Simulation summary

## a-InGaZnO4 (cooling rate 3 K/ps), Ga atom (neighbours O at 1.77, 1.78 and 1.78 Å; nearest metal Ga at 3.05 Å; 2.4 Å from the defect) at an O vacancy (charge +2; the missing O was bonded to 1 In, 1 Ga and 1 Zn; nearest metals In at 2.1 Å, Ga at 2.4 Å, Zn at 2.7 Å, Ga at 3.6 Å and Ga at 3.7 Å)
HSE06 on r2SCAN geometries results
remark: such values missed their lab check; a learned potential made the glass; includes a lasting rearrangement of the glass
⁷¹Ga quadrupolar coupling constant C_Q: 63.2 MHz
asymmetry parameter of the nuclear quadrupole interaction: 0.14

## amorphous In-Ga-O with In:Ga = 1:2, Ga atom (bonded to 4 O at 1.76 to 1.92 Å), quenched, defect-free, sample ID 7
LAK on r2SCAN geometries results
remark: such values missed their lab check; a learned potential made the glass; the sign means little, as η is near 1
⁷¹Ga quadrupolar coupling constant C_Q: 19.1 MHz

## amorphous Ga-Zn oxide (Ga:Zn = 1:1), Ga atom (with a share of the trapped electrons; neighbours O at 1.85, 1.87 and 1.94 Å; nearest metal Ga at 2.59 Å; 3.73 Å from the defect) at interstitial H (charge -1; as a hydroxyl; nearest metals Zn at 2.2 Å, Zn at 2.4 Å, Ga at 2.5 Å, Ga at 3.0 Å and Ga at 3.0 Å)
HSE06 on r2SCAN geometries results
remark: such values missed their lab check; a learned potential made the glass; metals trap two of the electrons; includes a lasting rearrangement of the glass; the sign means little, as η is near 1
⁷¹Ga quadrupolar coupling constant C_Q: 14.3 MHz
asymmetry parameter of the nuclear quadrupole interaction: 0.88

## amorphous Ga-Zn oxide (Ga:Zn = 5:1), Ga atom (bonded to 4 O; 3.29 Å from the defect) at interstitial H (charge -1; as a hydroxyl; nearest metals Ga at 2.4 Å, Ga at 2.5 Å, Ga at 2.8 Å, Ga at 3.0 Å and Ga at 3.2 Å)
HSE06 on r2SCAN geometries results
remark: such values missed their lab check; a learned potential made the glass; metals trap two of the electrons; includes a lasting rearrangement of the glass
⁷¹Ga quadrupolar coupling constant C_Q: 22.2 MHz

## amorphous Ga2O3, Ga atom (bonded to 5 O; to 4 O without the defect; 2.55 Å from the defect) at interstitial H (charge -1; as a hydroxyl; nearest metals Ga at 2.4 Å, Ga at 2.5 Å, Ga at 2.8 Å, Ga at 3.0 Å and Ga at 3.0 Å)
HSE06 on r2SCAN geometries results
remark: such values missed their lab check; a learned potential made the glass; metals trap two of the electrons; includes a lasting rearrangement of the glass
⁷¹Ga quadrupolar coupling constant C_Q: 19.0 MHz

## amorphous In-Ga-Zn oxide (In:Ga:Zn = 1:4:1), Ga atom (with a share of the trapped electrons; neighbours O at 1.92, 1.93, 2.11 and 2.11 Å; nearest metal Ga at 2.48 Å; 2.54 Å from the defect) at an O vacancy holding one H (charge -1; as H on metal; the missing O was bonded to 1 In and 3 Ga; nearest metals Ga at 1.8 Å, Ga at 2.0 Å, In at 2.5 Å, Ga at 2.5 Å and Ga at 3.1 Å)
HSE06 on r2SCAN geometries results
remark: such values missed their lab check; a learned potential made the glass; metals trap two of the electrons, and in HSE06 such forms are almost never as stable as charge +1
⁷¹Ga quadrupolar coupling constant C_Q: -29.5 MHz
asymmetry parameter of the nuclear quadrupole interaction: 0.19

## amorphous Ga-Zn-O with Ga:Zn = 1:2, Ga atom (bonded to 5 O at 1.84 to 2.12 Å), quenched, defect-free, sample ID 4
r2SCAN with semicore states results
remark: such values missed their lab check; a learned potential made the glass
⁷¹Ga quadrupolar coupling constant C_Q: -11.9 MHz

## amorphous In-Ga-O with In:Ga = 1:5, Ga atom (bonded to 4 O; 2.81 Å from the defect) at interstitial H (charge +1; as a hydroxyl; nearest metals Ga at 2.5 Å, Ga at 2.6 Å, In at 2.8 Å, Ga at 2.8 Å and Ga at 2.8 Å)
HSE06 on r2SCAN geometries results
remark: such values missed their lab check; a learned potential made the glass; includes a lasting rearrangement of the glass
⁷¹Ga quadrupolar coupling constant C_Q: 18.9 MHz

## amorphous oxide with a metal composition of In:Ga:Zn = 2:3:1, Ga atom (bonded to 4 O; 3.52 Å from the defect) at an O vacancy (charge 0; the missing O was bonded to 2 Ga and 1 Zn; nearest metals Ga at 0.9 Å, Ga at 2.0 Å, Zn at 2.2 Å, Zn at 2.9 Å and Ga at 3.2 Å)
LAK on r2SCAN geometries results
remark: such values missed their lab check; a learned potential made the glass; includes a lasting rearrangement of the glass
⁷¹Ga quadrupolar coupling constant C_Q: 18.8 MHz

## amorphous Ga-Zn-O with Ga:Zn = 2:1, Ga atom (with a share of the trapped electrons; neighbours O at 1.86, 1.99 and 2.04 Å; nearest metal Zn at 2.56 Å; 3.43 Å from the defect) at interstitial H (charge -1; as a hydroxyl; nearest metals Ga at 2.4 Å, Ga at 2.4 Å, Ga at 2.7 Å, Zn at 2.8 Å and Ga at 3.1 Å)
r²SCAN results
remark: such values missed their lab check; a learned potential made the glass; metals trap two of the electrons; includes a lasting rearrangement of the glass
⁷¹Ga quadrupolar coupling constant C_Q: -30.9 MHz
asymmetry parameter of the nuclear quadrupole interaction: 0.58

## amorphous Ga-Zn-O with Ga:Zn = 1:5, Ga atom (bonded to 4 O; 2.95 Å from the defect) at an O vacancy holding one H (charge +1; as H on metal; the missing O was bonded to 4 Zn; nearest metals Zn at 1.9 Å, Zn at 2.0 Å, Zn at 2.0 Å, Zn at 2.4 Å and Zn at 3.1 Å)
HSE06 on r2SCAN geometries results
remark: such values missed their lab check; a learned potential made the glass
⁷¹Ga quadrupolar coupling constant C_Q: 13.0 MHz

## amorphous In-Ga-O with In:Ga = 2:1, Ga atom (bonded to 4 O at 1.82 to 2.00 Å), quenched, defect-free, sample ID 6
LAK on r2SCAN geometries results
remark: such values missed their lab check; a learned potential made the glass
⁷¹Ga quadrupolar coupling constant C_Q: -32.1 MHz